| Crystal | Space group | Theory | Result |
|---|---|---|---|
| GaMgYLa | F-43m | r2SCAN meta-GGA | heat of formation -0.37 eV atom⁻¹ |
| ordered RhIn0.5Al0.5 | P4/mmm | r2SCAN meta-GGA | σ_abs/V for a small spherical nanoparticle in water at λ = 400–700 nm 18 μm²/μm³; σ_abs/V for a small spherical nanoparticle in water at λ = 700–1350 nm 6.5 μm²/μm³ |
| KNaCdO2 | C2/c | r2SCAN meta-GGA | electron effective mass 0.38 m_0 |
| TlNa2KCl4 | P2/m | r2SCAN + spin-orbit coupling | magnitude of the valence-band spin splitting 0.00 meV; valence-band spin-splitting constant 0.00 eV Å; SOC-induced conduction-band spin splitting 0.00 meV; conduction-band spin-splitting coefficient α 0.00 eV Å |